HSE06 on r2SCAN geometries predicts that a Zn atom (bonded to 5 O; 3.97 Å from the defect) at an O vacancy holding two H (charge +2; as one H on metal and a hydroxyl; the missing O was bonded to 1 Ga and 3 Zn; nearest metals Ga at 1.7 Å, Zn at 2.1 Å, Zn at 2.3 Å, Zn at 2.9 Å and Ga at 3.4 Å) in gallium zinc oxide (amorphous, 1 Ga per 2 Zn) (remark: such values missed their lab check; a learned potential made the glass) has a C_Q(⁶⁷Zn) of -17.8 MHz.
LAK on r2SCAN geometries gives a Zn atom (bonded to 4 O; 3.75 Å from the defect) at interstitial H (charge -1; as H on metal; nearest metals In at 1.8 Å, In at 2.0 Å, Ga at 3.2 Å, Zn at 3.3 Å and Ga at 3.5 Å) in a-InGaZnO (In:Ga:Zn = 3:1:1) (remark: such values missed their lab check; a learned potential made the glass; usually not the lowest form at this charge) a C_Q(⁶⁷Zn) of 29.9 MHz.
LAK on r2SCAN geometries gives a Zn atom (bonded to 4 O at 1.90 to 2.12 Å) in indium zinc oxide (amorphous, 1 In per 2 Zn) (defect-free, melt-quenched sample 7) (remark: such values missed their lab check; a learned potential made the glass) a C_Q(⁶⁷Zn) of 27.1 MHz.
LAK on r2SCAN geometries gives a Zn atom (bonded to 4 O at 1.85 to 2.12 Å) in gallium zinc oxide (amorphous, 1 Ga per 1 Zn) (defect-free, melt-quenched sample 4) (remark: such values missed their lab check; a learned potential made the glass) a C_Q(⁶⁷Zn) of 26.7 MHz.